DFT results

r2SCAN meta-GGA predicts that Ca4Pt2In5 [P2/m, #10] has a PDOS(E_F) of calcium 3d orbitals per eV per atom of Ca of 0.29, a PDOS(E_F) of platinum 5d orbitals per eV per atom of Pt of 0.18, a PDOS(E_F) of indium 5s orbitals per eV per atom of In of 0.050 and a PDOS(E_F) of indium 5p orbitals per eV per atom of In of 0.59.
r2SCAN meta-GGA gives SrCu3O4 [Cmmm] a C44 of 16.8 GPa, a C55 of 20.6 GPa and a C66 of 72.2 GPa.
r2SCAN meta-GGA predicts that BaBiO2Cl [Cmcm, #63] has a C11 of 92.8 GPa, a C12 of 22.8 GPa, a C13 of 25.8 GPa, a C22 of 48.4 GPa, a C23 of 22.8 GPa and a C33 of 127 GPa.
r2SCAN meta-GGA gives Pt7AlSi2 [I4/mmm] a plasma frequency ω_p of 4.06 eV, an rms electron group velocity at E_F of 5.29 ×10⁵ m/s, a product of resistivity and mean free path of 17.5 ×10⁻¹⁶ Ω m², a plasma frequency along the direction where it is lowest of 3.93 eV, a ħω_p (max) of 4.29 eV and a ρλ product along the best axis of 13.9 ×10⁻¹⁶ Ω m².
r2SCAN meta-GGA predicts that K5RhO4 [Pmmn] has a minimum rhodium–oxygen bond distance d_min of 1.91 Å and a minimum potassium–oxygen bond distance d_min of 2.63 Å.
r2SCAN meta-GGA gives Cu2ZnO4 [R3m, #160] a plasma frequency ω_p of 1.40 eV, an rms electron group velocity at E_F of 1.30 ×10⁵ m/s, a product of resistivity and mean free path of 36.6 ×10⁻¹⁶ Ω m², a plasma frequency along the direction where it is lowest of 0.30 eV, a ħω_p (max) of 1.71 eV and a ρλ product along the best axis of 24.9 ×10⁻¹⁶ Ω m².
r2SCAN meta-GGA predicts that Pt7GaGe2Bi2 [I4/mmm] has an average imaginary part of the interband relative permittivity (800–2500 nm) of 40.
r²SCAN+U gives Ba3CaFe2O9 [P63/mmc] a n(Ba 5p) per atom summed over filled states of 5.9, an occupied Ba 5p band center relative to the valence band maximum of -10.69 eV, a n(Fe 3d) per atom summed over filled states of 5.6, an occupied Fe 3d band center relative to the valence band maximum of -5.22 eV, a n(O 2p) per atom summed over filled states of 5.1 and an occupied O 2p band center relative to the valence band maximum of -2.02 eV.